Computed values

## hydrolysis of the Sc–O bond in the Sc2O3 cluster model Sc(OH)F(H2O)-OSc(OH)2(H2O) by H2O in aqueous solution, model with 3 extra explicit waters, bond hydrolysis in pure water
LC-ωPBE-D3(BJ)/SMD//B3LYP-D4 results
remark: this method missed its lab check; includes the metal's uptake of water; the metal may hold too few waters; forms with a further bridge, which can be much lower, were left out
reactant-complex free energy at 25 °C, referenced to the free reactants: -46.8 kJ mol⁻¹
ΔG‡ (Sc–O cleavage, 25 °C, vs. separated reactants): -4.2 kJ mol⁻¹
Gibbs energy ΔG of the post-reactive complex relative to the reactants at infinite separation (25 °C): -29.8 kJ mol⁻¹

## aqueous cleavage of the Ge-O bond of Ge(OH)3-OSiH3 (a cluster model of SiGe's oxide) by NH2OH (by its O), 3 additional explicit water molecules, 1 M etchant, associative mechanism
r2SCAN-D4/SMD//B3LYP-D4 results
remark: this method missed its lab check
reactant-complex free energy at 25 °C, referenced to the free reactants: 10.5 kJ mol⁻¹
relative Gibbs energy of TS1 (Ge-O formation, 25 °C, separated reactants taken as zero): 30.0 kJ mol⁻¹
free energy of the adduct intermediate relative to the isolated reactants at 25 °C: 1.8 kJ mol⁻¹
Gibbs free energy ΔG at 25 °C of the second transition state, in which the Ge–O bond breaks and H is transferred, referenced to infinitely separated reactants: 48.5 kJ mol⁻¹
Gibbs energy ΔG of the post-reactive complex relative to the reactants at infinite separation (25 °C): 16.5 kJ mol⁻¹

## Si–Si acid hydrolysis of SiH(SiH3)2-SiH3 (silicon cluster model, aqueous, with H3O⁺), extra explicit H2O: 3, etchant: 1 mol/L, pathway: direct, no adduct
PBE0-D3(BJ)/SMD//B3LYP-D4 results
remark: this method missed its lab check; probably too high, as the hydronium must stay beside the bond
reactant-complex free energy at 25 °C, referenced to the free reactants: 30.6 kJ mol⁻¹
Gibbs free energy of the transition state (Si–O formation, Si–Si cleavage and 2 H transfers) relative to the separated reactants at 25 °C: 187.5 kJ mol⁻¹
Gibbs energy ΔG of the post-reactive complex relative to the reactants at infinite separation (25 °C): 11.3 kJ mol⁻¹

## the aqueous cleavage of the Si-N bond of Si(NHSiH3)(OSiH3)(OH)-NHSiH3 (a cluster model of silicon oxynitride) by OH⁻, 3 further explicit waters, etchant at 1 mol/L, associative path
PBE0-D3(BJ)/SMD//B3LYP-D4 results
remark: this method missed its lab check
reactant-complex free energy at 25 °C, referenced to the free reactants: -1.2 kJ mol⁻¹
relative Gibbs energy of TS1 (Si-O formation, 25 °C, separated reactants taken as zero): 44.5 kJ mol⁻¹
G_rel of the 1st intermediate (adduct, T = 25 °C, referenced to separated reactants): 9.7 kJ mol⁻¹
Gibbs free energy change from the isolated reactants to the second transition state (hydrogen transfer) at 25 °C: 40.4 kJ mol⁻¹
relative free energy at 25 °C of the adduct formed as the second intermediate, with the sum of the isolated reactants set to zero: 36.2 kJ mol⁻¹
Gibbs energy ΔG of the post-reactive complex relative to the reactants at infinite separation (25 °C): -39.1 kJ mol⁻¹

## the aqueous cleavage of the Si-O bond of Si(OH)2F-OSi(OH)3 (a cluster model of SiO2) by OH⁻, 6 further explicit waters, etchant at 1 mol/L, associative path
ωB97M-V/C-PCM//B3LYP-D4 results
remark: this method missed its lab check
reactant-complex free energy at 25 °C, referenced to the free reactants: -42.3 kJ mol⁻¹
activation free energy ΔG‡ from the isolated reactants to TS1 at 25 °C (H transfer with formation of the Si-O bond): -17.9 kJ mol⁻¹
free energy of the adduct intermediate relative to the isolated reactants at 25 °C: -45.7 kJ mol⁻¹
Gibbs free energy change ΔG on going from the separated reactants to the second TS (Si–O scission) at 25 °C: 0.5 kJ mol⁻¹
Gibbs energy ΔG of the post-reactive complex relative to the reactants at infinite separation (25 °C): -34.9 kJ mol⁻¹

## breaking of the Ge-Si bond in a cluster model of SiGe, Ge(SiH3)F2-SiH3, on reaction with HF in the aqueous phase, extra explicit H2O: 3, etchant: 1 mol/L, pathway: direct, no adduct
r2SCAN-D4/SMD//B3LYP-D4 results
remark: this method missed its lab check
reactant-complex free energy at 25 °C, referenced to the free reactants: 19.2 kJ mol⁻¹
free energy of activation for Ge–F bond formation with Ge–Si bond cleavage and 3 hydrogen transfers at 25 °C, measured from the isolated reactants: 151.1 kJ mol⁻¹
Gibbs energy ΔG of the post-reactive complex relative to the reactants at infinite separation (25 °C): -7.8 kJ mol⁻¹

## aqueous cleavage of the Zn-O bond of Zn(OH)(H2O)2-OGa(OH)2(H2O) (a cluster model of an oxide of In, Ga, Zn or Sn, such as IGZO or ITO) by acid hydrolysis with H3O⁺, 3 additional explicit water molecules, 1 M etchant, hydrolysis
ωB97M-V/SMD//B3LYP-D4 results
remark: this method missed its lab check; includes the metal's uptake of water; the metal may hold too few waters; forms with a further bridge, which can be much lower, were left out
reactant-complex free energy at 25 °C, referenced to the free reactants: -57.6 kJ mol⁻¹
ΔG‡ (Zn–O cleavage, 25 °C, vs. separated reactants): -36.5 kJ mol⁻¹
Gibbs energy ΔG of the post-reactive complex relative to the reactants at infinite separation (25 °C): -37.2 kJ mol⁻¹

## H2PO4⁻-mediated Si–O bond scission in the SiO2 model cluster Si(OH)F2-OSiH3 in water, 3 additional explicit water molecules, 1 M etchant, associative mechanism
PBE0-D3(BJ)/SMD//B3LYP-D4 results
remark: this method missed its lab check
reactant-complex free energy at 25 °C, referenced to the free reactants: -0.7 kJ mol⁻¹
relative Gibbs energy of TS1 (Si-O formation, 25 °C, separated reactants taken as zero): 9.4 kJ mol⁻¹
free energy of the adduct intermediate relative to the isolated reactants at 25 °C: 1.4 kJ mol⁻¹
Gibbs free energy ΔG at 25 °C of the second transition state, in which the Si–O bond breaks and H is transferred, referenced to infinitely separated reactants: 32.3 kJ mol⁻¹
Gibbs energy ΔG of the post-reactive complex relative to the reactants at infinite separation (25 °C): 5.9 kJ mol⁻¹

## oxidation by aqueous peracetic acid (PAA) of the Ge–Ge bond in germanium modeled as a GeF3–GeH3 cluster, 3 more waters included explicitly, 1 mol dm⁻³ etchant, oxidation proceeds stepwise
r2SCAN-D4/SMD//B3LYP-D4 results
remark: this method missed its lab check
reactant-complex free energy at 25 °C, referenced to the free reactants: 24.2 kJ mol⁻¹
first-step activation free energy measured from the separated reactants (Ge–O formation with Ge–Ge scission and H transfer, 25 °C): 35.6 kJ mol⁻¹
Gibbs energy of the first intermediate relative to the separated reactants (with the bond broken and nothing in its place, 25 °C): 16.6 kJ/mol
Gibbs energy of the second reaction intermediate referenced to the infinitely separated reactants (after bond scission, with no group in its place, 25 °C): 17.4 kJ mol⁻¹
Gibbs energy of the third intermediate relative to the separated reactants (with the bond broken and nothing in its place, 25 °C): 18.3 kJ/mol
Gibbs energy of the fourth transition state relative to the separated reactants (Ge-O forms, Ge-O breaks, O-O breaks and H transfer, 25 °C): 43.6 kJ/mol

## aqueous cleavage of the Hf-O bond of Hf(OH)3-OTi(OH)3 (a cluster model of doped or mixed HfO2) by water, model with 3 extra explicit waters, bond hydrolysis in pure water
ωB97M-V/C-PCM//B3LYP-D4 results
remark: this method missed its lab check; includes the metal's uptake of water; the metal may hold too few waters; forms with a further bridge, which can be much lower, were left out
reactant-complex free energy at 25 °C, referenced to the free reactants: -86.0 kJ mol⁻¹
ΔG‡ (Hf–O cleavage, 25 °C, vs. separated reactants): 6.3 kJ mol⁻¹
Gibbs energy ΔG of the post-reactive complex relative to the reactants at infinite separation (25 °C): -36.6 kJ mol⁻¹

## rupture of the In–O linkage in [In(OH)3-OSi(OH)3]⁻, a cluster model of indium silicate, on reaction with OH⁻ under aqueous conditions, 3 additional explicit water molecules, 1 M etchant, hydrolysis
ωB97M-V/SMD//B3LYP-D4 results
remark: this method missed its lab check; continuum solvation is poor at so high a charge; includes the metal's uptake of water; the metal may hold too few waters; forms with a further bridge, which can be much lower, were left out
reactant-complex free energy at 25 °C, referenced to the free reactants: -12.5 kJ mol⁻¹
ΔG‡ (In–O cleavage, 25 °C, vs. separated reactants): 21.4 kJ mol⁻¹
Gibbs energy ΔG of the post-reactive complex relative to the reactants at infinite separation (25 °C): 11.2 kJ mol⁻¹

## wet-chemical oxidation of the Ge-H bond in Ge(GeH3)F2-H (cluster model for Ge) with aqueous PAA (peracetic acid), etchant conc. 1 M, single-step oxidation, 3 added explicit H₂O
PBE0-D3(BJ)/SMD//B3LYP-D4 results
remark: this method missed its lab check
reactant-complex free energy at 25 °C, referenced to the free reactants: 26.5 kJ mol⁻¹
Gibbs energy of the transition state relative to the separated reactants (2 Ge-O bonds form, H-O forms, Ge-H breaks, O-O breaks and 2 H transfers, 25 °C): 107.6 kJ/mol
Gibbs energy ΔG of the post-reactive complex relative to the reactants at infinite separation (25 °C): -366.8 kJ mol⁻¹